reaction Ni(CH2CHCH2)(Cp)* → Ni(cyclo[CCHCHCHCH])(CH2CHCH2)* + H* on Al-terminated Ni2Al3(10-11); optB88-vdW//rev-vdW-DF2 (remark: the same calculation in rev-vdW-DF2 missed its lab check; the path may rise further; only an estimate, as no saddle converged); transition-state energy relative to the adsorbed reactant: 0.02 eV; transition-state energy relative to the gas-phase reactant: -1.24 eV
Ni(CH₂CHCH₂)₂* → Ni(CH₂CHCH₂)* + CH₂CHCH₂* on CH₂CHCH₂-precovered (1.7 nm⁻²) Ni/Si-terminated NiSi(111), surface cell area 1.16 nm²; r²SCAN+rVV10//rev-vdW-DF2 (remark: the same calculation in rev-vdW-DF2 missed its lab check on clean surfaces' barriers; the layer rearranges into a higher form than its reference, and a lower one may exist); transition-state energy relative to the adsorbed reactant: 0.21 eV; transition-state energy relative to the gas-phase reactant: -2.17 eV
MoO(OH)I₂* dissociation to MoO₂I₂* + H* at the (111) surface of molybdenum; optB88-vdW//rev-vdW-DF2 (remark: the same calculation in rev-vdW-DF2 missed its lab check); transition-state energy relative to the adsorbed reactant: 1.23 eV
surface reaction MoOBr₂_ads → MoOBr_ads + Br_ads on tetragonal MoSi₂(110) terminated by both Mo and Si atoms; optB88-vdW//rev-vdW-DF2 (remark: the same calculation in rev-vdW-DF2 missed its lab check); transition-state energy relative to the adsorbed reactant: 0.78 eV
reaction chd* → cyclo[CH2CHCHCHCHCH]* + H* on Ru(0001) precovered with 1.3 hfac per nm², 1.59 nm² cell, chd: 1,3-cyclohexadiene, hfac: hexafluoroacetylacetonate; optB88-vdW//rev-vdW-DF2 (remark: the same calculation in rev-vdW-DF2 missed its lab check on clean surfaces' barriers); transition-state energy relative to the adsorbed reactant: 0.08 eV
reaction Ta((CH3)3CN)(N(CH3)2)2(NH2)* → Ta((CH3)3CN)(N(CH3)2)2(NH)* + H* on N-terminated ε-TaN(10-11); r²SCAN+rVV10//rev-vdW-DF2 (remark: the same calculation in rev-vdW-DF2 missed its lab check); transition-state energy relative to the adsorbed reactant: 1.10 eV
the reaction CH3CH2I* → CH3CHI* + H* on Rh(111) precovered with 9.9 F per nm², 1.01 nm² cell; optB88-vdW//rev-vdW-DF2 (remark: the same calculation in rev-vdW-DF2 missed its lab check on clean surfaces' barriers); transition-state energy relative to the adsorbed reactant: 0.90 eV
CH₃CH₂OH* → CH₃CH₂O* + H* on Ir(111) with 2.5 Me-amd per nm², 1.61 nm² cell, Me-amd: N,N'-dimethylacetamidinate; r²SCAN+rVV10//rev-vdW-DF2 (remark: the same calculation in rev-vdW-DF2 missed its lab check on clean surfaces' barriers); transition-state energy relative to the adsorbed reactant: 0.64 eV; activation barrier for the back reaction starting from separately adsorbed products: 0.60 eV
breakdown of HfH(NH₂)F already adsorbed on Hf/N-terminated HfN(100) into HfHF* and NH₂*; r²SCAN+rVV10//rev-vdW-DF2 (remark: the same calculation in rev-vdW-DF2 missed its lab check); transition-state energy relative to the adsorbed reactant: 1.29 eV
TiSi₂(111) surface reaction TiCl₄* → TiCl₃* + Cl* (C54 structure, Si-terminated slab, 5.9 at./nm² of preadsorbed I), surface cell area 1.36 nm²; r²SCAN+rVV10//rev-vdW-DF2 (remark: the same calculation in rev-vdW-DF2 missed its lab check on clean surfaces' barriers; the layer has a lower arrangement that the search missed; only an estimate, as no saddle converged); transition-state energy relative to the adsorbed reactant: 0.52 eV
surface reaction CH₂OH* → CH₂* + OH* on θ-phase CuAl₂(101) (Al/Cu termination); r²SCAN+rVV10//rev-vdW-DF2 (remark: the same calculation in rev-vdW-DF2 missed its lab check); transition-state energy relative to the adsorbed reactant: 0.61 eV
H transfer from adsorbed Cp to the Al/Ru-terminated RuAl(110) surface to form cyclo[CCHCHCHCH]* and H*; RPBE//rev-vdW-DF2; transition-state energy relative to the adsorbed reactant: 0.53 eV